Calculated properties

rhombohedral Rh3Cu3S8 in R-3m, #166 | PBEsol+SOC | density of states within about 0.4 eV of the Fermi energy 0.650 states/eV per atom
monoclinic Nb6Mo5Pt in C2/m, #12, neutral niobium-on-molybdenum antisite (site 3 of 3), 24-atom cell | mBEEF | density of states within about 0.4 eV of the Fermi energy 0.598 states/eV per atom
ZnIn4Ga5 in P1, Li substituting for Ga (site 1 of 5), 1 in 15 | r²SCAN | density of states within about 0.4 eV of the Fermi energy 0.379 states/eV per atom
trigonal HfTaFe4 in P-3m1, #164, neutral tantalum-on-iron antisite (site 3 of 3), 36-atom cell | GGA-PBEsol (remark: doubtful) | density of states within about 0.4 eV of the Fermi energy 1.198 states/eV per atom | spin polarization around the Fermi energy -9.45 % | net spin magnetic moment per cell 18.24 Bohr magnetons | maximum site-projected spin moment 1.245 Bohr magnetons